Computed values

crystal  space group  case  functional  remark  result
reaction HCl* + O* → OH* + Cl* on Si-terminated MnP-type RhSi(011) (axes b < a < c)  -  -  rev-vdW-DF2  -  Cl-H distance in the transition state (breaking bond) 1.32 Å; H-O distance in the transition state (forming bond) 2.75 Å; magnitude of the transition state's imaginary frequency (rigid slab) 168 cm-1; net Bader charge on the adsorbate in the transition state -1.34 e; zero-point correction to the forward barrier 0.00 eV
monoclinic ZrO2  P21/c  interstitial H next to interstitial H, charge -1, spin 1/2, about C1 symmetry  r2SCAN on HSE06 geometries  this charge is never the stable one  net spin on all the H atoms 0.02 electrons; net spin on all the O atoms 0.28 electrons; net spin on all the Zr atoms 0.70 electrons
missing O atom near the interface of amorphous HfO$_2$ with amorphous InGaZn$_4$O$_7$  -  site with 1 Hf, 1 In and 2 Zn neighbors in amorphous InGaZn$_4$O$_7$, 0.9 Å away from interface 2  DFT-r2SCAN  one site in one model; a nearby site is lower; a lower state of another sort isn't counted; not converged with the cell's size; a lower structure may be missing; the same calculation in HSE06 missed its lab check  effective correlation energy U (charge +1) 0.31 eV
Be-substituted wurtzite ZnO (25% cation-site substitution)  -  (0001) thin film under -3% biaxial strain, one quasirandom Zn$_{36}$Be$_{12}$O$_{48}$ supercell, monodomain state  DFT-r2SCAN  the same calculation in r2SCAN+rVV10 missed its lab check; functionals disagree widely  piezoelectric constant d33,f of a clamped film (along its normal) 1.70 pm/V